DFT results

Compound  Space group  Theory  Hyperbolic bandwidth [eV]  Interband ε2 averaged over 800–2500 nm
Sn2Pd6Sb  P-62m  r2SCAN  0.00  37